Computed values

crystal	symmetry	case	method	remark	result
GeO₆SnZn₂	R3, rhombohedral	(0001) in-plane biaxial strain of -1.5%	r2SCAN	-	computed bandgap energy 1.9 eV
GaIn₂O₆Sc	R3, rhombohedral	-	r²SCAN+D3(BJ)	-	lowest optical-branch frequency at the BZ center (negative for an imaginary mode) 141.5 cm⁻¹
CdO₄Sc₂	Fd-3m, cubic	-	SevenNet-0+D3(BJ) (machine-learned potential)	-	V/N 13 Å³ per atom
Mo₃PtTe₈	Pmm2, orthorhombic	(010) in-plane biaxial strain of +0.75%	rVV10	-	longest Mo bond length in the first coordination shell 3.154 angstrom; relative change in the (010) interplanar spacing -0.636 %
C₂Mo₃N₄Ti₃	P3m1, trigonal	lattice fixed to that of Hf₃Mo₃C₂N₄	r2SCAN	-	mean nearest-neighbour distance 2.199 angstrom; average Ti-site bond length (6 nearest neighbors) 2.215 angstrom
RuNiAl2	P4/mmm	+1.6% biaxial strain in the (001) plane	MACE-MPA-0 (machine-learned potential)	-	lowest optical-branch frequency at the BZ center (negative for an imaginary mode) 143.1 cm⁻¹
AlGaMgO4	R3m	-	PBE	without LO-TO splitting	highest phonon wavenumber at q = 0 (without LO–TO splitting) 685 cm⁻¹
ordered Zr₀.₅Ti₀.₅S₂	P2₁/m, monoclinic	-	PBEsol	-	mean first-shell distance at the S site 2.535 angstrom
NbP₄Ta₂W	P3m1, trigonal	-	SevenNet-l3i5 (machine-learned potential)	-	lowest optical-branch frequency at the BZ center (negative for an imaginary mode) 86.64 cm⁻¹
Ba₂BiN₆Pb	C2/m, monoclinic	lattice fixed to that of Ba₂BiPbO₆	revPBE	-	computed bandgap energy 0.0 eV
Ag₅FeGe₂O₈	C2, monoclinic	-	r2SCAN	-	largest single-site spin moment (m_max) 4.020 μ_B
ordered Ge₀.₉Si₀.₁	R3m, rhombohedral	-	PET-OMat-S (machine-learned potential)	-	E_f 0.0 eV atom⁻¹